Computed values

LaFe12B6 (space group No. 166)
functional: r2SCAN
magnetic moment at the La site: -0.17 μB
magnetic moment at the B site: -0.19 μB

V6CrNi (space group No. 65)
functional: r2SCAN
magnetic moment at the Cr site: -0.08 μB
magnetic moment at the Ni site: 0.25 μB

Rb3CeV2O8 (space group No. 164)
functional: r²SCAN+U
magnetic moment at the Ce site: 0.94 μB

InCr2Te4 (space group No. 227)
functional: r²SCAN+rVV10
magnetic moment at the In site: 0.05 μB
magnetic moment at the Cr site: 3.43 μB
magnetic moment at the Te site: -0.13 μB

Cs2RuI2F4 (space group No. 12)
functional: r²SCAN+rVV10
magnetic moment at the Ru site: 1.19 μB
magnetic moment at the F site: 0.07 μB

CrTi3Te6 (space group No. 148)
functional: r2SCAN
magnetic moment at the Cr site: 3.61 μB
magnetic moment at the Te site: -0.10 μB

Zr2Cu2In (space group No. 136)
functional: r2SCAN
magnetic moment at the Cu site: 0.06 μB

RbZn2MnCl8 (space group No. 2)
functional: r²SCAN+U+rVV10
magnetic moment at the Mn site: 3.86 μB

NpPu2F8 (space group No. 12)
functional: r²SCAN+U
magnetic moment at the Np site: 3.51 μB
magnetic moment at the Pu site: 4.86 μB

CoRhS4 (space group No. 14)
functional: r2SCAN
magnetic moment at the Co site: 1.62 μB
magnetic moment at the Rh site: 0.22 μB

Na2GaPuBr6 (space group No. 146)
functional: r²SCAN+rVV10
magnetic moment at the Pu site: 4.80 μB

Li2La3AmSb2O12 (space group No. 1)
functional: r2SCAN
magnetic moment at the Am site: 5.44 μB

Ta2FePd (space group No. 123)
functional: r2SCAN
magnetic moment at the Ta site: -0.07 μB
magnetic moment at the Fe site: 1.59 μB

NaAgIrF6 (space group P-31c)
functional: r2SCAN
magnetic moment at the Ag site: 0.04 μB
magnetic moment at the Ir site: 0.49 μB

Fr2KYbCl6 (space group No. 225)
functional: r²SCAN+rVV10
magnetic moment at the Yb site: 0.90 μB

K2CrPN4 (space group No. 82)
functional: r2SCAN
magnetic moment at the Cr site: 0.97 μB
magnetic moment at the N site: -0.06 μB

LaMnC2 (space group No. 9)
functional: r2SCAN
magnetic moment at the La site: -0.11 μB
magnetic moment at the Mn site: 2.58 μB

Sr2Eu2P2O (space group No. 139)
functional: r²SCAN+rVV10
magnetic moment at the Eu site: 6.57 μB
magnetic moment at the P site: -0.06 μB
magnetic moment at the O site: -0.08 μB

Eu2RhTiO6 (space group C2/m)
functional: r2SCAN
magnetic moment at the Eu site: 6.35 μB

NbMnNi2 (space group No. 123)
functional: r2SCAN
magnetic moment at the Nb site: -0.66 μB
magnetic moment at the Mn site: 2.79 μB
magnetic moment at the Ni site: 0.03 μB

CuCoS4 (space group No. 10)
functional: r2SCAN
magnetic moment at the Co site: 1.23 μB

Sr12MgAu5 (space group No. 71)
functional: r2SCAN
magnetic moment at the Mg site: 0.13 μB

Mn7Fe(PO4)12 (space group P1)
functional: r²SCAN+U
magnetic moment at the Fe site: 3.63 μB

Ta3Mo(PO4)6 (space group R3)
functional: r²SCAN+U
magnetic moment at the Mo site: 1.77 μB